Simulation summary

When Sr on Hf's site next to Ta on Hf's site in monoclinic HfO2 (P21/c) (charge 0, spin 1/2, about C1 symmetry, nucleus: Hf with 7 O at 2.02 to 2.46 Å, 2.03 Å from the atom with the most spin) is calculated with HSE06 (remark: the isotropic part lacks core polarization), the ¹⁷⁷Hf isotropic hyperfine parameter a_iso is -23.9 MHz and the dipolar ¹⁷⁷Hf hyperfine coupling constant T (A∥ = a_iso + 2T) is -0.90 MHz.